With HSE06, we obtain for the Cd2HgMg2Te5 (1 0 0) surface [Imm2] (t_film = 4.6 Å) a mean nearest-neighbor separation of 2.742 Å, a slab thickness between the outermost nuclei of 2.828 Å and a minimum interatomic distance of 2.727 Å. Calculations on ScCu2Al3 [P6/mmm] with HSE06 yield an average DOS within approximately ±0.4 eV of the Fermi level of 0.238 states/eV per atom. With r²SCAN, we obtain for Ir substituting for W in wolframite-type MgWO4 [P2/c] (1 in 8) a net spin magnetisation per cell of 3 μ_B. With HSE06, we obtain for Be3HgS4 [P-43m] a νH of 0.287, a longitudinal sound velocity vl (polycrystalline) of 5.741 km s⁻¹, a transverse wave speed cT in a polycrystalline solid of 3.137 km s⁻¹ and a Debye temperature from elastic wave velocities of 405.9 K. Calculations on AlBaGaSe4 [P4/nbm] with PBEsol yield a formation energy of -1.18 eV per atom. With LDA, we obtain for La substituting for Ba in BaCrS2 [P4/nmm] (1 in 8) (remark: doubtful) a net spin magnetisation per cell of 0.166 μ_B and a largest single-site spin moment (m_max) of 3.399 μ_B. With optB88-vdW, we obtain for the AuPd5 (0 1 0) surface [C2/m] (t_film = 4.1 Å) a work function φ of 4.77 eV. With r²SCAN, we obtain for Sc5PBi4 [Immm] a length of lattice vector a of 4.099 Å, a b of 5.913 Å, a c of 20.99 Å, a crystallographic density Dx of 7.126 g/cm³, a mean nearest-neighbor separation of 2.883 Å and a mean separation ⟨d⟩ between bismuth and its 6 closest neighbors of 2.983 Å. Calculations on Mo_i (q = 0) in Mo3NbS7Se [Pm] (24-atom simulation cell) with r²SCAN+D3(BJ) (remark: doubtful: the cells may differ in a second way, such as a distortion that only some of them made, so their differences needn't come from the stated change) yield an average DOS within approximately ±0.4 eV of the Fermi level of 0.208 states/eV per atom. With r²SCAN+SOC, we obtain for S_P (site 2 of 2) in PZr [R3m] (1 of 14 replaced) a ΔE_sub of -0.32 eV. Calculations on Ni6Sb [P4/mmm] with MS1 yield an average DOS within approximately ±0.4 eV of the Fermi level of 0.858 states/eV per atom, a spin polarization P close to the Fermi level of -52.44 % and a largest single-site spin moment (m_max) of 0.934 μ_B. Calculations on V_Ru (q = 0) in CoRhRu [I4mm] (27-atom simulation cell) with r²SCAN yield an average DOS within approximately ±0.4 eV of the Fermi level of 1.140 states/eV per atom, a spin polarization P close to the Fermi level of -7.80 % and a largest single-site spin moment (m_max) of 2.079 μ_B. With GAM, we obtain for Sc4Zn [I4/mmm] a calculated E_gap of 0.00 eV. With vdW-DF3-opt2, we obtain for the Co2Ge2La2N (0 1 0) surface [C2/m] (t_film = 7.9 Å) a work function φ of 3.97 eV. With SG4, we obtain for Ag_Rh in B4Rh4Y [P42/nmc] (x_Ag = 12.5%) an average DOS within approximately ±0.4 eV of the Fermi level of 0.390 states/eV per atom. With r²SCAN, we obtain for V_Ni (q = 0) (site 2 of 2) in InNi6Sb [P-6m2] (24-atom simulation cell) an average DOS within approximately ±0.4 eV of the Fermi level of 0.886 states/eV per atom. With r²SCAN, we obtain for Ni_Ag (q = 0) in AgCo4Ni3 [P2/m] (32-atom simulation cell) a mean radial displacement of the defect's first coordination shell (positive outward) of -0.067 Å and a maximum host-atom displacement of 0.091 Å. Calculations on Zn_In in AgCl6Fr2In [Fm-3m] (1 of 4 replaced) with r²SCAN yield a length of lattice vector a of 10.49 Å, a ⟨dNN⟩ (dopant site, 6-fold coordination) of 2.523 Å and a change in average atomic volume of -2.428 %. Calculations on P_Se in PtSe2TaTe2 [P-3m1] (1 of 8 replaced) with LDA (remark: doubtful: it includes the strain energy of another functional's geometry) yield a ΔE_sub of 0.23 eV. With HSE06, we obtain for Hf5Pd3 [P4/mmm] (remark: doubtful: it includes the strain energy of another functional's geometry) a formation energy of -0.60 eV per atom. With r²SCAN+D4, we obtain for Sb_Te in BiInTe [Pnma] (x_Sb = 12.5%) (remark: doubtful) a net spin magnetisation per cell of 0.333 μ_B and a largest single-site spin moment (m_max) of 0.069 μ_B. With r²SCAN+D4, we obtain for the In3Sr4Zn (1 1 0) surface [P4/mmm] (t_film = 13.9 Å) (remark: doubtful: it includes the strain energy of another functional's geometry) a surface energy γ of 0.60 J/m². Calculations on a (11-20) film of Gd2O3 (about 7 Å thick, with Sc for the outermost Gd) with HISS yield an ionization potential of 6.50 eV. Calculations on cubic antiperovskite OSnSr3 with AM05 yield a longitudinal sound velocity vl (polycrystalline) of 4.438 km s⁻¹, a transverse wave speed cT in a polycrystalline solid of 2.768 km s⁻¹ and a Debye temperature from elastic wave velocities of 303.6 K. With HSE06+D3(BJ), we obtain for V_Br (q = 0) in Br6Cu2Te [R-3] (36-atom supercell, referenced to the pure elements) (remark: doubtful: it includes the strain energy of another functional's geometry) a formation enthalpy of 1.92 eV. With HSE06, we obtain for Co_Ru (next to 2 Mo, 5 Ru, 2 Ta and 4 W) in MoRu5Ta2W2 [P2/m] (1 of 15 replaced) an average DOS within approximately ±0.4 eV of the Fermi level of 0.353 states/eV per atom. Calculations on Sb_Cu in Ba2CuO3 [Immm] (1 of 5 replaced) with BEEF-vdW (remark: doubtful: the average over energy may be far from the value at the Fermi level itself, and can even change the other way) yield an average DOS within approximately ±0.4 eV of the Fermi level of 0.123 states/eV per atom. Calculations on CuMg2Y2 [Ibam] with PET-OMat-S (machine-learned potential) yield a GH of 16.21 GPa, an E_VRH of 43.23 GPa, a νH of 0.334, a longitudinal sound velocity vl (polycrystalline) of 4.032 km s⁻¹, a transverse wave speed cT in a polycrystalline solid of 2.015 km s⁻¹ and a Debye temperature from elastic wave velocities of 232.9 K. With r²SCAN, we obtain for Fe2Ni2PdPt [P4/mmm] a mean atomic volume of 12.7 Å³ per atom. Calculations on AlClHgS [P3m1] with MACE-MPA-0 (machine-learned potential) yield a GH of 6.75 GPa, an E_VRH of 17.96 GPa, a second-order elastic constant C11 of 53.11 GPa, a second-order elastic constant C12 of 17.83 GPa, a second-order elastic constant C13 of 5.33 GPa and a second-order elastic constant C33 of 19.36 GPa. With MS-PBEl, we obtain for the CoTe2 (1 1 0) surface [C2/m] (t_film = 10.0 Å) an average DOS within approximately ±0.2 eV of the Fermi level of 0.529 states/eV per atom. Calculations on Y4Au3Zn [P4/mmm] with optB86b-vdW yield an average DOS within approximately ±0.4 eV of the Fermi level of 0.747 states/eV per atom.